hexagonal SrMgGa4 in P-6m2, (11-20) slab, 6.6 Å slab; HISS (remark: doubtful: it includes the strain energy of another functional's geometry); surface energy γ: 0.74 J/m2